First-principles data

Formula, Case, Functional, Largest force drawing Cl back toward the surface [eV/Å], Vertical distance risen by Cl at the point of strongest force [Å], Ejection angle from the surface normal as the Cl clears the surface [deg], Parallel kinetic energy E∥ of Cl on clearing the surface [eV], Ek(slab) when the Cl gets clear of the surface [eV], Largest slab-atom displacement at the moment the ejected Cl comes clear [Å]
initially adsorbate-free Cu(111) slab with Cl added at an areal density of 9.1 nm⁻², "recoil ejection of Cl from the surface, outermost surface Cl, 3-fold coordinated to Cu, one run after a 3.021 eV kick straight out along the normal, lateral cell area 0.66 nm², 0 K", r2SCAN molecular dynamics, 1.72, 0.65, 7, 0.01, 0.18, 0.35